Crystal  System  Functional  Remark  Energy change on dissociation at 0 K [eV]
unimolecular decomposition of the isolated Mo(CO)2(PF3) cation to Mo(CO)2 + PF3⁺  -  ωB97M-V//ωB97X-D3(BJ)  not checked against measurements; a ground state's spin is unsure  5.93
gas-phase dissociation SnMe2(OH)⁺ → SnMe(OH) + CH3⁺  -  ωB97M-V//ωB97X-D3(BJ)  not checked against measurements  4.39
gas-phase dissociation tBu-amd⁺ (rearranged) → CH3C(N)NC(CH3)3⁺ (rearranged) + tBu  parent molecule: the neutral radical of the N,N'-di-tert-butylacetamidinato ligand  ωB97M-V//ωB97X-D3(BJ)  not checked against measurements  3.42
the gas-phase dissociation TiCl(NH2)3⁻ → Ti(NH2)3 + Cl⁻  -  ωB97M-V//ωB97X-D3(BJ)  not checked against measurements  1.76
the gas-phase dissociation Ta(NtBu)(NEtMe)3⁻ → Ta(NEtMe)3 + NtBu⁻  -  ωB97M-V//ωB97X-D3(BJ)  not checked against measurements; the ion is at best metastable  5.60
gas-phase I-loss channel [AlHI]⁺ → [AlH]⁺ + I  -  ωB97M-V//ωB97X-D3(BJ)  not checked against measurements  3.15
the gas-phase dissociation Hf(MeCp)2Me(OMe)⁻ → Hf(MeCp)2(OMe) + CH3⁻  -  ωB97M-V//ωB97X-D3(BJ)  not checked against measurements; more diffuse functions might bind the anion more; the ion is at best metastable  2.44
gas-phase dissociation TaCl4(OSiMe3)⁻ → TaCl3(OSiMe3)⁻ + Cl  -  ωB97M-V//ωB97X-D3(BJ)  not checked against measurements; far from the other functionals; spin-contaminated  4.47
the gas-phase dissociation CuCl(NH3)⁺ → Cu(NH3) + Cl⁺  -  ωB97M-V//ωB97X-D3(BJ)  not checked against measurements; the double hybrid and the other functionals disagree  9.08
gas-phase H-loss channel [AlH(OH)2]⁺ → [Al(OH)2]⁺ + H  -  ωB97M-V//ωB97X-D3(BJ)  not checked against measurements; a structure keeps a stray imaginary mode  0.17
dissociation of IrBr(CO)3⁻ into Ir(CO)3⁻ and Br in the gas phase  -  ωB97M-V//ωB97X-D3(BJ)  not checked against measurements  2.63
the gas-phase dissociation Ge(iPr)Cl3⁺ → Ge(iPr)Cl2⁺ + Cl  -  ωB97M-V//ωB97X-D3(BJ)  not checked against measurements  1.72
gas-phase fragmentation of precursor ion CH2FCHF2⁺ to product ion CHF2⁺ and neutral CH2F  parent molecule: 1,1,2-trifluoroethane  ωB97M-V//ωB97X-D3(BJ)  not checked against measurements  1.24
gas-phase dissociation CH2OMe⁺ → OCH3 + CH2⁺  parent molecule: methoxymethyl radical  ωB97M-V//ωB97X-D3(BJ)  not checked against measurements  7.49
the gas-phase dissociation CH3I⁺ → CH3⁺ + I  -  ωB97M-V//ωB97X-D3(BJ)  not checked against measurements  2.74
gas-phase dissociation SnMe3I⁻ → SnMe3⁻ + I  -  ωB97M-V//ωB97X-D3(BJ)  not checked against measurements  1.97
the gas-phase dissociation CHFBrI⁻ (in loosely held pieces) → CHBrI⁻ + F  -  ωB97M-V//ωB97X-D3(BJ)  not checked against measurements  4.07
gas-phase bond cleavage of the PtO cation yielding Pt + O⁺  -  ωB97M-V//ωB97X-D3(BJ)  not checked against measurements; includes a large, rough spin-orbit shift; may be wrong, to judge by measurements; a ground state's spin is unsure  7.83
gas-phase dissociation SiMe(OEt)3⁺ → SiMe(OEt)2⁺ + OEt  -  ωB97M-V//ωB97X-D3(BJ)  not checked against measurements; a structure keeps a stray imaginary mode  1.63
the gas-phase dissociation Ge(CF3)⁻ → Ge⁻ + CF3  -  ωB97M-V//ωB97X-D3(BJ)  not checked against measurements  3.16
the gas-phase dissociation ZnH(SMe)⁺ → ZnH + SMe⁺  -  ωB97M-V//ωB97X-D3(BJ)  not checked against measurements  3.80
the gas-phase dissociation Mn(EtCp)2⁻ → Mn(EtCp)⁻ + EtCp  -  ωB97M-V//ωB97X-D3(BJ)  not checked against measurements; the double hybrid and the other functionals disagree  2.71
loss of H⁻ from gaseous C2HF⁻ to give C2F  parent molecule: fluoroacetylene  ωB97M-V//ωB97X-D3(BJ)  not checked against measurements; the ion is at best metastable  4.62
gas-phase dissociation SiH3(NHMe)⁺ → SiH3⁺ + NHMe  -  ωB97M-V//ωB97X-D3(BJ)  not checked against measurements  3.45